Relaxed structures from a DFT study of interstitial H near the interface of SiO2 on Si(001) (model 2)

They can include metastable forms and reference structures, such as a clean host or a free molecule. Learned potentials proposed many of the starting structures, and made any amorphous part.

A periodic cell (H7O84Si167, charge -1), relaxed in r2SCAN:
258
Lattice="12.1738 0 0 0 12.1738 0 0.0833 -0.0539 29.9199" pbc="T T T"
H 12.125 8.171 0.043
Si 9.073 6.948 0.205
Si 7.027 10.743 0.533
Si 4.113 5.246 0.669
O 7.856 7.929 0.662
Si 0.945 0.401 0.807
O 8.612 5.569 0.916
H 3.536 1.232 1.111
Si 10.063 3.003 1.078
O 3.874 6.799 1.054
Si 11.171 7.752 1.085
O 2.055 11.419 1.139
Si 4.922 1.759 1.217
Si 0.026 4.094 1.213
Si 10.916 11.638 1.247
Si 7.321 8.842 1.939
O 2.997 9.1 1.878
Si 6.153 0.05 2.21
Si 8.741 4.588 2.225
Si 1.14 2.331 2.286
Si 4.743 3.756 2.37
Si 3.549 7.65 2.412
Si 9.927 1.146 2.47
Si 12.062 6.066 2.457
Si 11.002 9.653 2.458
Si 2.522 10.562 2.453
Si 6.747 4.275 3.531
Si 5.595 8.002 3.506
Si 7.938 0.661 3.63
Si 9.04 9.19 3.615
Si 4.36 11.496 3.615
Si 2.961 3.002 3.676
Si 1.804 6.676 3.699
Si 10.28 5.459 3.813
Si 0.644 10.221 3.823
Si 11.653 1.811 3.865
Si 6.14 6.13 4.895
Si 3.684 1.164 4.975
Si 7.317 2.479 4.986
Si 2.399 4.839 5.045
Si 9.648 7.352 5.04
Si 4.948 9.715 5.018
Si 8.5 10.996 5.015
Si 10.98 3.656 5.149
Si 0.058 12.107 5.122
Si 1.23 8.43 5.165
Si 5.495 1.833 6.348
Si 4.299 5.482 6.303
Si 1.9 0.564 6.417
Si 9.122 3.038 6.421
Si 7.868 6.709 6.404
Si 11.51 7.89 6.431
Si 3.11 9.096 6.404
Si 6.715 10.363 6.406
Si 10.346 11.542 6.399
Si 0.624 4.274 6.479
Si 6.102 0.016 7.74
Si 4.893 3.665 7.712
Si 3.688 7.272 7.744
Si 9.752 1.198 7.755
Si 1.259 2.405 7.767
Si 8.513 4.878 7.763
Si 12.151 6.092 7.815
Si 7.295 8.537 7.773
Si 10.949 9.733 7.781
Si 2.489 10.922 7.776
Si 7.936 0.59 9.103
Si 11.594 1.789 9.116
Si 3.076 3.05 9.11
Si 6.7 4.254 9.121
Si 1.84 6.718 9.122
Si 5.475 7.918 9.127
Si 9.127 9.127 9.135
Si 0.628 10.338 9.122
Si 4.295 11.578 9.124
Si 10.331 5.467 9.157
Si 3.679 1.222 10.488
Si 7.308 2.392 10.457
Si 10.958 3.608 10.47
Si 2.448 4.88 10.461
Si 6.109 6.103 10.473
Si 9.746 7.321 10.503
Si 1.23 8.536 10.511
Si 4.868 9.753 10.485
Si 8.542 10.961 10.494
Si 0.036 12.151 10.511
Si 9.127 2.972 11.816
Si 0.609 4.262 11.803
Si 4.284 5.49 11.814
Si 6.699 10.368 11.822
Si 1.868 0.606 11.876
Si 5.504 1.804 11.853
Si 7.922 6.73 11.85
Si 11.563 7.934 11.88
Si 3.048 9.176 11.871
Si 10.379 11.535 11.878
Si 8.513 4.831 13.103
Si 9.741 1.172 13.234
Si 1.272 2.474 13.173
Si 4.916 3.665 13.164
Si 12.153 6.07 13.174
Si 3.669 7.315 13.163
Si 7.349 8.604 13.202
Si 6.04 12.125 13.236
Si 10.999 9.748 13.316
Si 2.451 10.974 13.313
Si 11.613 1.868 14.508
Si 3.107 3.113 14.514
Si 6.737 4.291 14.525
Si 10.278 5.424 14.486
Si 1.842 6.646 14.459
Si 5.523 7.945 14.496
Si 7.871 0.511 14.572
Si 9.139 9.179 14.672
Si 0.63 10.408 14.731
Si 4.278 11.508 14.732
Si 7.314 2.414 15.806
Si 6.376 6.223 15.835
Si 9.43 7.145 15.843
Si 3.643 1.293 15.911
Si 10.861 3.611 15.879
Si 2.461 4.896 15.874
Si 1.223 8.419 15.891
Si 12.148 0.178 16.029
Si 4.868 9.568 16.09
Si 8.482 10.977 16.139
O 7.905 6.691 16.428
Si 4.236 6.038 16.982
Si 11.546 7.47 17.031
Si 10.08 0.25 17.25
Si 5.506 1.974 17.172
Si 9.205 2.532 17.172
Si 1.784 1.015 17.312
Si 3.229 8.222 17.262
O 0.171 6.124 17.477
Si 6.744 9.961 17.524
Si 12.102 4.504 17.626
O 5.269 3.317 18.054
O 6.006 0.853 18.238
H 2.144 12.105 18.263
O 11.352 8.321 18.402
Si 1.457 3.059 18.552
O 8.889 3.226 18.651
Si 4.281 4.448 18.664
H 11.054 4.534 18.707
O 3.006 8.53 18.874
O 2.87 3.73 19.029
Si 6.004 11.611 19.002
O 8.88 7.8 19.314
Si 7.332 8.381 19.295
O 9.791 10.181 19.305
Si 10.442 11.658 19.431
O 6.292 7.13 19.475
Si 10.246 8.659 19.504
O 4.509 11.383 19.61
O 12.02 11.657 19.869
O 0.734 2.672 19.977
O 4.937 4.927 20.074
O 7.044 11.706 20.249
Si 8.881 3.151 20.267
Si 2.96 8.314 20.476
H 7.178 9.189 20.528
Si 5.419 6.364 20.62
O 9.627 0.105 20.691
O 7.87 1.976 20.725
O 2.292 0.004 20.831
O 10.377 2.841 20.798
O 1.471 7.87 20.937
O 10.989 8.555 20.925
O 8.303 4.475 21.02
O 4.104 7.261 20.967
Si 3.635 11.265 20.96
Si 8.089 0.422 21.09
Si 11.916 2.636 21.232
O 3.253 9.721 21.205
Si 0.713 12.047 21.194
Si 12.213 7.829 21.688
O 11.762 6.279 21.76
O 12.231 1.183 21.887
O 6.353 6.016 21.913
O 4.547 11.725 22.211
Si 7.355 4.795 22.308
O 0.649 10.852 22.26
O 12.232 3.746 22.355
H 7.894 0.172 22.521
O 6.553 3.453 22.767
Si 12.01 5.219 22.939
O 0.085 8.533 23.165
Si 12.215 10.113 23.539
O 8.243 5.224 23.605
O 1.166 5.714 23.698
Si 4.591 0.002 23.752
O 4.964 1.568 23.759
O 10.713 10.683 23.78
O 10.819 5.313 24.017
Si 6.111 2.64 24.093
O 3.134 11.893 24.404
Si 9.436 4.783 24.612
O 5.704 11.384 24.607
O 9.568 3.166 24.711
O 7.344 1.846 24.804
O 0.971 10.415 24.844
O 8.204 10.624 24.765
O 6.32 8.865 24.945
O 3.238 5.187 25.032
O 5.604 6.335 24.954
Si 9.73 11.072 25.004
O 5.492 3.716 25.123
O 9.676 0.518 25.192
Si 1.651 5.37 25.181
Si 6.721 10.381 25.334
Si 8.85 1.9 25.412
Si 4.748 5.079 25.511
Si 2.381 10.937 25.46
O 0.974 3.951 25.621
Si 6.052 7.585 25.875
O 3.329 9.685 25.858
O 9.22 5.434 26.085
O 1.27 6.604 26.17
O 10.302 10.172 26.22
O 2.915 2.409 26.566
O 7.389 7.229 26.709
O 0.451 1.531 26.817
Si 1.383 2.882 26.774
O 4.868 7.897 26.932
O 2.132 11.711 26.856
O 8.787 2.208 26.997
O 6.662 10.533 26.967
O 4.736 5.161 27.128
H 3.635 2.643 27.161
Si 8.288 6.011 27.273
Si 3.735 8.984 27.269
O 12.012 8.484 27.48
Si 1.089 7.414 27.564
Si 11.122 9.856 27.564
Si 0.904 0.202 27.661
O 7.313 4.803 27.765
O 2.423 8.282 27.902
O 12.001 11.188 27.855
O 5.432 2.913 28.079
O 1.159 3.664 28.155
Si 5.778 4.503 28.158
O 5.496 0.287 28.259
O 4.41 10.047 28.304
Si 5.827 10.86 28.347
O 9.291 0.138 28.483
Si 8.884 1.707 28.515
O 9.157 6.591 28.516
O 0.923 6.261 28.708
O 9.999 9.768 28.755
Si 5.865 1.666 29.036
O 1.292 0.716 29.151
O 7.462 1.807 29.272
Si 1.318 4.777 29.294
O 9.88 2.639 29.384
O 5.502 5.119 29.617
Si 9.394 11.082 29.576
O 2.889 4.724 29.747

A periodic cell (H7O84Si167, net moment 1 μB), relaxed in r2SCAN:
258
Lattice="12.1738 0 0 0 12.1738 0 0.0833 -0.0539 29.9199" pbc="T T T"
H 12.129 8.18 0.052
Si 9.073 6.951 0.203
Si 7.03 10.749 0.534
Si 4.113 5.251 0.667
O 7.857 7.936 0.657
Si 0.94 0.408 0.811
O 8.609 5.577 0.923
H 3.533 1.234 1.116
Si 10.066 3.009 1.087
O 3.873 6.803 1.055
Si 11.17 7.756 1.087
O 2.051 11.424 1.138
Si 4.918 1.763 1.217
Si 0.029 4.098 1.215
Si 10.914 11.644 1.252
Si 7.321 8.844 1.935
O 2.993 9.103 1.881
Si 6.152 0.055 2.209
Si 8.739 4.592 2.227
Si 1.14 2.335 2.293
Si 4.743 3.761 2.368
Si 3.547 7.654 2.411
Si 9.928 1.15 2.478
Si 12.06 6.068 2.459
Si 10.999 9.656 2.46
Si 2.519 10.567 2.451
Si 6.745 4.274 3.531
Si 5.595 8.003 3.503
Si 7.937 0.661 3.631
Si 9.037 9.189 3.616
Si 4.358 11.499 3.612
Si 2.963 3.006 3.677
Si 1.802 6.678 3.698
Si 10.278 5.458 3.817
Si 0.642 10.224 3.824
Si 11.654 1.812 3.871
Si 6.137 6.129 4.893
Si 3.684 1.165 4.974
Si 7.316 2.477 4.985
Si 2.399 4.841 5.046
Si 9.644 7.35 5.04
Si 4.946 9.717 5.012
Si 8.498 10.994 5.014
Si 0.056 12.106 5.128
Si 10.977 3.655 5.155
Si 1.227 8.43 5.164
Si 5.497 1.828 6.346
Si 4.299 5.481 6.304
Si 1.901 0.564 6.418
Si 9.117 3.032 6.425
Si 7.863 6.705 6.403
Si 11.505 7.888 6.428
Si 3.11 9.093 6.397
Si 6.711 10.363 6.404
Si 10.341 11.54 6.402
Si 0.624 4.274 6.479
Si 6.104 0.014 7.742
Si 4.896 3.66 7.708
Si 3.689 7.273 7.741
Si 9.743 1.191 7.764
Si 1.256 2.405 7.765
Si 8.508 4.873 7.762
Si 12.148 6.09 7.814
Si 7.285 8.533 7.767
Si 10.942 9.727 7.779
Si 2.493 10.917 7.77
Si 7.928 0.583 9.123
Si 11.589 1.791 9.114
Si 3.083 3.036 9.101
Si 6.698 4.249 9.124
Si 1.84 6.717 9.114
Si 5.473 7.915 9.132
Si 9.111 9.124 9.126
Si 0.629 10.332 9.107
Si 4.303 11.561 9.122
Si 10.325 5.465 9.153
Si 2.461 4.872 10.437
Si 3.674 1.199 10.479
Si 7.302 2.396 10.475
Si 10.945 3.608 10.471
Si 6.111 6.098 10.476
Si 9.729 7.32 10.487
Si 1.233 8.537 10.501
Si 4.885 9.749 10.502
Si 8.53 10.943 10.505
Si 0.032 12.143 10.492
Si 9.116 2.989 11.842
Si 0.626 4.251 11.767
Si 4.283 5.477 11.808
Si 11.546 7.949 11.842
Si 1.866 0.566 11.862
Si 5.489 1.772 11.854
Si 7.919 6.729 11.858
Si 3.051 9.179 11.868
Si 6.71 10.34 11.875
Si 10.379 11.533 11.855
Si 1.246 2.437 13.126
Si 4.898 3.633 13.149
Si 8.486 4.851 13.139
Si 12.136 6.07 13.093
Si 3.703 7.326 13.142
Si 9.722 1.153 13.216
Si 7.373 8.566 13.264
Si 10.995 9.754 13.295
Si 2.447 10.952 13.34
Si 6.043 12.117 13.268
Si 1.798 6.747 14.361
Si 11.601 1.824 14.465
Si 3.081 3.014 14.478
Si 6.696 4.247 14.533
Si 10.309 5.438 14.456
Si 5.524 7.923 14.546
Si 7.882 0.514 14.596
Si 9.183 9.196 14.702
Si 0.61 10.373 14.748
Si 4.281 11.489 14.759
Si 2.42 4.926 15.643
Si 10.939 3.619 15.807
Si 9.846 7.25 15.811
Si 7.376 2.426 15.851
Si 6.019 6.063 15.873
Si 12.149 0.158 16.014
Si 3.66 1.273 15.961
Si 1.299 8.421 15.95
Si 4.917 9.565 16.135
Si 8.513 10.996 16.165
O 7.283 6.457 16.9
Si 0.577 4.473 16.981
Si 3.975 5.982 17.028
Si 11.742 7.375 17.131
Si 5.544 1.989 17.202
Si 9.318 2.608 17.189
Si 10.106 0.291 17.257
Si 1.79 0.898 17.343
Si 3.259 8.263 17.296
O 0.08 5.905 17.647
Si 6.787 9.976 17.557
H 7.418 5.877 17.658
O 5.297 3.366 18.045
H 2.157 11.938 18.229
O 5.987 0.875 18.293
Si 1.447 2.972 18.521
O 11.435 8.175 18.506
O 9.092 3.393 18.646
Si 4.22 4.389 18.701
O 3.006 8.561 18.898
Si 6.014 11.615 19.027
O 2.882 3.544 19.081
O 9.884 10.162 19.184
O 8.889 7.81 19.343
Si 7.341 8.395 19.339
Si 10.475 11.653 19.411
O 6.295 7.14 19.532
Si 10.279 8.64 19.511
O 4.521 11.349 19.616
O 0.448 2.886 19.795
O 12.046 11.666 19.865
O 4.878 4.959 20.064
Si 8.882 3.212 20.25
O 7.042 11.702 20.283
O 7.874 1.982 20.509
Si 2.938 8.342 20.503
H 7.197 9.201 20.573
O 9.632 0.074 20.664
Si 5.383 6.376 20.654
O 2.316 0.031 20.798
O 1.444 7.904 20.938
Si 8.104 0.473 21.04
O 10.293 2.889 20.962
O 8.222 4.508 20.972
O 4.075 7.28 20.986
O 10.969 8.633 20.964
Si 3.645 11.276 20.971
Si 11.876 2.728 21.21
O 3.232 9.744 21.236
Si 0.741 12.088 21.18
Si 12.195 7.889 21.713
O 0.137 1.284 21.787
O 11.726 6.347 21.788
O 6.287 5.987 21.949
O 4.551 11.746 22.215
O 0.124 3.826 22.299
Si 7.329 4.788 22.313
O 0.66 10.95 22.297
H 7.927 0.361 22.49
O 6.588 3.409 22.757
Si 12.015 5.269 22.943
O 0.106 8.604 23.176
O 8.247 5.228 23.579
Si 12.221 10.181 23.561
O 1.159 5.773 23.71
Si 4.591 0.013 23.764
O 4.956 1.58 23.768
O 10.713 10.733 23.785
O 10.817 5.295 24.01
Si 6.114 2.638 24.104
O 3.134 11.905 24.41
Si 9.426 4.786 24.607
O 5.705 11.394 24.609
O 9.544 3.171 24.712
O 7.33 1.841 24.835
O 8.204 10.643 24.761
O 6.324 8.879 24.947
O 0.964 10.465 24.873
O 3.243 5.213 25.013
O 5.614 6.353 24.96
Si 9.727 11.091 25.018
O 5.501 3.745 25.098
O 9.672 0.534 25.221
Si 1.658 5.398 25.185
Si 6.725 10.393 25.338
Si 8.839 1.91 25.435
Si 4.749 5.098 25.505
Si 2.385 10.964 25.484
O 0.98 3.973 25.606
Si 6.054 7.603 25.883
O 3.321 9.702 25.873
O 9.206 5.453 26.069
O 1.284 6.619 26.187
O 10.302 10.175 26.219
O 2.922 2.449 26.547
O 7.39 7.25 26.721
O 0.458 1.553 26.812
Si 1.387 2.905 26.763
O 4.866 7.91 26.935
O 2.149 11.744 26.877
O 8.784 2.232 27.015
O 6.669 10.544 26.97
O 4.73 5.165 27.122
H 3.633 2.643 27.168
Si 8.284 6.024 27.271
Si 3.735 8.998 27.282
O 12.02 8.5 27.488
Si 1.095 7.429 27.58
Si 11.127 9.871 27.564
Si 0.904 0.226 27.665
O 7.309 4.815 27.757
O 12.003 11.208 27.845
O 2.428 8.297 27.923
O 5.435 2.92 28.077
O 1.158 3.687 28.143
Si 5.775 4.512 28.153
O 5.506 0.298 28.261
O 4.416 10.06 28.312
Si 5.833 10.87 28.35
O 9.286 0.15 28.488
Si 8.883 1.72 28.529
O 9.161 6.589 28.516
O 0.924 6.276 28.723
O 10.005 9.782 28.756
Si 5.868 1.677 29.038
O 1.278 0.738 29.16
O 7.463 1.823 29.288
Si 1.318 4.787 29.294
O 9.885 2.645 29.396
O 5.5 5.126 29.613
Si 9.395 11.092 29.578
O 2.888 4.725 29.75

A periodic cell (H7O84Si167, charge +1), relaxed in r2SCAN:
258
Lattice="12.1738 0 0 0 12.1738 0 0.0833 -0.0539 29.9199" pbc="T T T"
H 12.142 8.18 0.055
Si 9.079 6.951 0.2
Si 7.034 10.749 0.534
Si 4.121 5.25 0.665
O 7.864 7.936 0.658
Si 0.944 0.407 0.812
O 8.616 5.579 0.925
H 3.536 1.231 1.124
Si 10.073 3.008 1.084
O 3.88 6.802 1.055
Si 11.176 7.755 1.084
O 2.055 11.422 1.141
Si 4.921 1.762 1.216
Si 0.036 4.096 1.212
Si 10.919 11.643 1.253
Si 7.327 8.843 1.933
O 2.999 9.1 1.885
Si 6.159 0.055 2.207
Si 8.745 4.59 2.224
Si 1.144 2.334 2.292
Si 4.747 3.76 2.368
Si 3.553 7.65 2.41
Si 9.933 1.15 2.477
Si 12.065 6.066 2.457
Si 11.005 9.654 2.459
Si 2.525 10.565 2.45
Si 6.751 4.27 3.528
Si 5.601 7.998 3.502
Si 7.942 0.659 3.63
Si 9.044 9.185 3.614
Si 4.366 11.496 3.609
Si 2.968 3.003 3.675
Si 1.807 6.674 3.697
Si 10.285 5.455 3.815
Si 0.647 10.22 3.823
Si 11.66 1.81 3.87
Si 6.143 6.123 4.89
Si 3.69 1.162 4.97
Si 7.321 2.475 4.983
Si 2.404 4.837 5.045
Si 9.651 7.347 5.038
Si 4.951 9.712 5.009
Si 8.504 10.99 5.012
Si 0.061 12.104 5.124
Si 10.984 3.652 5.153
Si 1.234 8.427 5.162
Si 5.501 1.825 6.343
Si 4.305 5.476 6.301
Si 1.909 0.559 6.412
Si 9.124 3.028 6.42
Si 7.869 6.699 6.399
Si 11.513 7.883 6.427
Si 3.117 9.09 6.397
Si 6.717 10.356 6.399
Si 10.348 11.535 6.399
Si 0.63 4.268 6.479
Si 6.108 0.007 7.734
Si 4.899 3.655 7.707
Si 3.695 7.267 7.739
Si 9.75 1.187 7.758
Si 1.266 2.396 7.761
Si 8.514 4.867 7.759
Si 12.155 6.085 7.812
Si 7.291 8.527 7.762
Si 10.951 9.723 7.777
Si 2.498 10.915 7.769
Si 7.931 0.577 9.109
Si 11.601 1.774 9.107
Si 3.087 3.029 9.104
Si 6.702 4.242 9.121
Si 10.331 5.455 9.149
Si 1.849 6.708 9.113
Si 5.479 7.911 9.128
Si 9.119 9.116 9.118
Si 0.637 10.328 9.108
Si 4.307 11.563 9.119
Si 2.463 4.864 10.443
Si 3.68 1.196 10.487
Si 7.302 2.382 10.464
Si 10.964 3.594 10.455
Si 6.115 6.092 10.472
Si 9.736 7.313 10.481
Si 1.242 8.528 10.498
Si 4.885 9.747 10.492
Si 8.538 10.938 10.49
Si 0.036 12.132 10.499
Si 9.14 2.946 11.805
Si 0.629 4.238 11.772
Si 4.29 5.472 11.811
Si 11.555 7.939 11.836
Si 6.708 10.359 11.849
Si 1.871 0.556 11.868
Si 5.498 1.775 11.866
Si 7.924 6.723 11.85
Si 3.058 9.176 11.867
Si 10.376 11.512 11.858
Si 1.256 2.428 13.134
Si 8.543 4.819 13.08
Si 12.153 6.067 13.094
Si 3.698 7.316 13.142
Si 9.724 1.132 13.217
Si 4.91 3.644 13.169
Si 7.376 8.591 13.231
Si 10.997 9.73 13.296
Si 2.439 10.935 13.345
Si 6.046 12.114 13.274
Si 10.331 5.409 14.441
Si 1.799 6.747 14.375
Si 11.61 1.789 14.46
Si 3.097 2.995 14.495
Si 6.787 4.181 14.502
Si 5.513 7.977 14.522
Si 7.883 0.503 14.609
Si 9.174 9.185 14.696
Si 0.598 10.353 14.752
Si 4.27 11.483 14.753
Si 2.455 4.928 15.643
Si 6.588 6.221 15.618
Si 10.962 3.585 15.794
Si 9.544 7.137 15.818
Si 7.407 2.407 15.899
Si 12.144 0.13 16.02
Si 3.659 1.252 15.977
Si 1.15 8.366 15.968
Si 4.875 9.565 16.149
Si 8.501 10.977 16.172
O 7.996 6.65 16.353
H 5.421 5.952 16.819
Si 0.588 4.447 16.992
Si 5.534 1.99 17.214
Si 9.36 2.587 17.223
Si 3.823 6.001 17.195
Si 11.534 7.286 17.158
Si 10.109 0.26 17.271
Si 3.153 8.308 17.326
Si 1.784 0.867 17.355
O 12.166 5.85 17.634
Si 6.754 9.973 17.571
O 5.235 3.387 18.014
H 2.159 11.906 18.236
O 5.973 0.894 18.323
Si 1.418 2.927 18.547
O 11.325 8.078 18.547
O 9.156 3.357 18.679
Si 4.177 4.331 18.793
O 2.967 8.619 18.924
Si 6.005 11.624 19.046
O 2.846 3.482 19.153
O 9.882 10.152 19.195
O 8.815 7.832 19.425
Si 7.259 8.372 19.369
Si 10.48 11.639 19.431
O 6.231 7.092 19.468
Si 10.224 8.631 19.573
O 4.518 11.345 19.633
O 0.372 2.848 19.777
O 12.051 11.657 19.878
O 4.864 4.901 20.129
Si 8.887 3.202 20.279
O 7.058 11.687 20.277
O 7.867 1.974 20.511
Si 2.924 8.354 20.533
H 7.022 9.164 20.596
O 9.635 0.072 20.674
Si 5.366 6.352 20.653
O 2.317 0.014 20.808
O 10.274 2.871 21.036
O 8.218 4.505 20.973
O 4.047 7.252 20.956
O 1.425 7.935 20.953
O 10.946 8.64 21.005
Si 3.654 11.274 20.999
Si 8.105 0.468 21.051
Si 11.863 2.712 21.234
Si 0.745 12.073 21.199
O 3.264 9.736 21.277
Si 12.182 7.894 21.744
O 0.148 1.273 21.804
O 11.731 6.346 21.788
O 6.304 6.012 21.932
O 4.566 11.763 22.226
O 0.154 3.831 22.279
Si 7.332 4.799 22.317
O 0.662 10.927 22.304
H 7.92 0.35 22.497
O 6.573 3.429 22.758
Si 12.027 5.265 22.942
O 0.097 8.598 23.207
O 8.252 5.237 23.577
Si 12.22 10.179 23.584
O 1.166 5.775 23.709
Si 4.596 0.026 23.78
O 4.952 1.594 23.775
O 10.714 10.742 23.791
O 10.823 5.281 23.998
Si 6.112 2.65 24.11
O 3.135 11.906 24.412
Si 9.431 4.788 24.607
O 5.712 11.408 24.622
O 9.544 3.173 24.715
O 7.333 1.846 24.824
O 8.207 10.646 24.765
O 6.321 8.886 24.946
O 0.968 10.471 24.886
O 3.246 5.212 25.015
O 5.612 6.36 24.959
Si 9.727 11.096 25.027
O 5.511 3.754 25.11
O 9.672 0.538 25.225
Si 1.662 5.399 25.187
Si 6.728 10.398 25.345
Si 8.837 1.913 25.437
Si 4.751 5.106 25.512
Si 2.393 10.969 25.494
O 0.979 3.974 25.602
Si 6.058 7.609 25.883
O 3.328 9.706 25.878
O 9.216 5.46 26.066
O 1.287 6.62 26.187
O 10.307 10.178 26.223
O 2.926 2.452 26.534
O 7.397 7.255 26.714
O 0.461 1.553 26.813
Si 1.391 2.905 26.758
O 4.873 7.913 26.94
O 2.158 11.75 26.886
O 8.775 2.233 27.017
O 6.674 10.543 26.976
O 4.733 5.172 27.129
H 3.634 2.636 27.161
Si 8.29 6.029 27.267
Si 3.74 8.999 27.287
O 12.024 8.5 27.49
Si 1.099 7.43 27.581
Si 11.133 9.871 27.568
Si 0.908 0.229 27.668
O 7.314 4.821 27.752
O 12.01 11.208 27.849
O 2.432 8.296 27.924
O 5.443 2.922 28.076
O 1.168 3.688 28.139
Si 5.782 4.514 28.152
O 5.51 0.299 28.263
O 4.419 10.061 28.319
Si 5.835 10.871 28.353
O 9.289 0.15 28.489
Si 8.883 1.719 28.53
O 9.166 6.592 28.514
O 0.929 6.275 28.724
O 10.011 9.782 28.76
Si 5.873 1.679 29.038
O 1.28 0.742 29.164
O 7.466 1.821 29.297
Si 1.326 4.786 29.29
O 9.889 2.643 29.395
O 5.51 5.123 29.617
Si 9.399 11.092 29.577
O 2.894 4.723 29.753
